Within optB88-vdW, a Sb dopant on a Se site (Sb_Se) in Cu2Sc2Sr3O5Se2 (I4/mmm, No. 139) (on 1 of 4 sublattice sites) (remark: doubtful: it includes the strain energy of another functional's geometry) is found to have a substitution energy of 1.84 eV.
GaCo3Sc2 (P63/mmc, No. 194) was studied in LDA, where its net magnetic moment equals 0.34 μB per atom.
Within rVV10, the (001) surface of CrAl12 (Im-3) (3.7 Å film) is found to have a density of states within about 0.2 eV of the Fermi level of 0.622 states/eV per atom, a spin polarisation near the Fermi level of -25.99 % and a largest spin moment on one atom of 2.661 μB.
Neutral Ti on the Ru site (Ti_Ru) (site 2 of 2) in Ru3TiO8 (P2/m, No. 10) (supercell size: 48 atoms) was studied in HSE06, where its density of states within about 0.4 eV of the Fermi level equals 0.258 states/eV per atom.
A P dopant on a Se site (P_Se) (site 1 of 7) in ReW3Se7Te (Pm, No. 6) (with 14.3% phosphorus) was studied in r2SCAN+D3(BJ) (remark: doubtful: the average over energy may be far from the value at the Fermi level itself, and can even change the other way), where its density of states within about 0.4 eV of the Fermi level equals 0.072 states/eV per atom.
D019 Fe3Sn (P63/mmc) was studied in PBEsol+DMFT, where its largest lasting moment of a d shell in the paramagnet equals 1.887 μB and its largest instantaneous moment of a d shell equals 2.381 μB.
Within MACE-MPA-0 (machine-learned potential), a neutral Rh-site vacancy (V_Rh) (14-fold site) in Rh2Ta (P63/mmc, No. 194) (36-atom cell, Rh-rich growth conditions) is found to have a formation energy of 2.68 eV.
An As dopant on a P site (As_P) in Sn3Zr5P (P63/mcm, No. 193) (on 1 of 4 sublattice sites) was studied in SG4, where its density of states within about 0.4 eV of the Fermi level equals 0.524 states/eV per atom.
The (101) surface of Y5CuGa4 (P4/mmm) (3.4 Å film) was studied in PBEsol, where its density of states within about 0.2 eV of the Fermi level equals 1.072 states/eV per atom.
A Ti dopant on an Y site (Ti_Y) (16-fold site) in Al7Zn2Y3 (C2/m, No. 12) (on 1 of 9 sublattice sites) was studied in PBEsol, where its density of states within about 0.4 eV of the Fermi level equals 0.408 states/eV per atom.
NiRh5(1 1 0) (P4/mmm, No. 123) (7.5 Å thick film) was studied in BEEF-vdW (remark: doubtful: it includes the strain energy of another functional's geometry), where its surface energy equals 2.35 J/m².
Within r2SCAN+SOC, BiSn3Cu4Ni6 (Cm, No. 8) is found to have a density of states within about 0.4 eV of the Fermi level of 0.513 states/eV per atom.